First-principles data

Formula	Symmetry	System	Method	Remark	Result
Zn4OS3	P-43m	hole-type charge carriers	r2SCAN+SOC	-	Seebeck coefficient at 300 K (doping 1e+18 per cm³) 618 μV/K; Seebeck coefficient at 300 K (doping 1e+19 per cm³) 421 μV/K; Seebeck coefficient at 300 K (doping 1e+20 per cm³) 234 μV/K; Seebeck coefficient at 300 K (doping 1e+21 per cm³) 87 μV/K
YSbF8	P2_1/m	hole-type charge carriers	HSE06+SOC	The holes are so heavy that they may hop rather than move in bands, which the calculation assumes	Seebeck coefficient at 300 K (doping 1e+18 per cm³) 792 μV/K; Seebeck coefficient at 300 K (doping 1e+19 per cm³) 593 μV/K; Seebeck coefficient at 300 K (doping 1e+20 per cm³) 395 μV/K; Seebeck coefficient at 300 K (doping 1e+21 per cm³) 198 μV/K
CaLu2O4	Cmcm	n-type carriers	HSE06+SOC	-	Seebeck coefficient at 300 K (doping 1e+18 per cm³) -460 μV/K; Seebeck coefficient at 300 K (doping 1e+19 per cm³) -265 μV/K; Seebeck coefficient at 300 K (doping 1e+20 per cm³) -100 μV/K; Seebeck coefficient at 300 K (doping 1e+21 per cm³) -24 μV/K
W2MoTe4Se2	P3m1	hole-type charge carriers	r2SCAN+SOC	The undoped crystal's own electrons and holes change the coefficient by 10 μV/K or more up to 10¹⁸ per cm³ at 300 K, up to 10¹⁹ at 600 K and up to 10²⁰ at 900 K, and the second set's often at heavier doping and lower temperature too. Those values, of which some even have their sign reversed, hang on the gap, and on giving electrons and holes the same relaxation time. r2SCAN usually makes a gap too narrow. HSE06 gives these bands a gap of 0.38 eV	Seebeck coefficient at 300 K (doping 1e+18 per cm³) 300 μV/K; Seebeck coefficient at 300 K (doping 1e+19 per cm³) 226 μV/K; Seebeck coefficient at 300 K (doping 1e+20 per cm³) 54 μV/K; Seebeck coefficient at 300 K (doping 1e+21 per cm³) 29 μV/K
cubic perovskite RbHgF3	Pm-3m	hole-type charge carriers	HSE06+SOC	-	Seebeck coefficient at 300 K (doping 1e+18 per cm³) 675 μV/K; Seebeck coefficient at 300 K (doping 1e+19 per cm³) 477 μV/K; Seebeck coefficient at 300 K (doping 1e+20 per cm³) 278 μV/K; Seebeck coefficient at 300 K (doping 1e+21 per cm³) 87 μV/K
huntite-type YSc3(BO3)4	-	n-type carriers	r2SCAN+SOC	The electrons are so heavy that they may hop rather than move in bands, which the calculation assumes	Seebeck coefficient at 300 K (doping 1e+18 per cm³) -790 μV/K; Seebeck coefficient at 300 K (doping 1e+19 per cm³) -592 μV/K; Seebeck coefficient at 300 K (doping 1e+20 per cm³) -393 μV/K; Seebeck coefficient at 300 K (doping 1e+21 per cm³) -192 μV/K
Rb2U3O8(TeO3)2	P-1	hole-type charge carriers	HSE06+SOC	-	Seebeck coefficient at 300 K (doping 1e+18 per cm³) 630 μV/K; Seebeck coefficient at 300 K (doping 1e+19 per cm³) 432 μV/K; Seebeck coefficient at 300 K (doping 1e+20 per cm³) 240 μV/K; Seebeck coefficient at 300 K (doping 1e+21 per cm³) 75 μV/K
LiYS2	R-3m	hole-type charge carriers	r2SCAN+SOC	-	Seebeck coefficient at 300 K (doping 1e+18 per cm³) 574 μV/K; Seebeck coefficient at 300 K (doping 1e+19 per cm³) 376 μV/K; Seebeck coefficient at 300 K (doping 1e+20 per cm³) 179 μV/K; Seebeck coefficient at 300 K (doping 1e+21 per cm³) 52 μV/K
NaSn2(PO4)3	R-3	hole-type charge carriers	HSE06+SOC	The holes are so heavy that they may hop rather than move in bands, which the calculation assumes	Seebeck coefficient at 300 K (doping 1e+18 per cm³) 740 μV/K; Seebeck coefficient at 300 K (doping 1e+19 per cm³) 541 μV/K; Seebeck coefficient at 300 K (doping 1e+20 per cm³) 342 μV/K; Seebeck coefficient at 300 K (doping 1e+21 per cm³) 140 μV/K
CaP2N4	Cc	hole-type charge carriers	HSE06+SOC	-	Seebeck coefficient at 300 K (doping 1e+18 per cm³) 612 μV/K; Seebeck coefficient at 300 K (doping 1e+19 per cm³) 414 μV/K; Seebeck coefficient at 300 K (doping 1e+20 per cm³) 226 μV/K; Seebeck coefficient at 300 K (doping 1e+21 per cm³) 85 μV/K
Rb2CdCl4	I4/mmm	electrons	HSE06+SOC	-	Seebeck coefficient at 300 K (doping 1e+18 per cm³) -403 μV/K; Seebeck coefficient at 300 K (doping 1e+19 per cm³) -213 μV/K; Seebeck coefficient at 300 K (doping 1e+20 per cm³) -72 μV/K
TlF	Pbcm	hole-type charge carriers	HSE06+SOC	-	Seebeck coefficient at 300 K (doping 1e+18 per cm³) 699 μV/K; Seebeck coefficient at 300 K (doping 1e+19 per cm³) 501 μV/K; Seebeck coefficient at 300 K (doping 1e+20 per cm³) 309 μV/K; Seebeck coefficient at 300 K (doping 1e+21 per cm³) 154 μV/K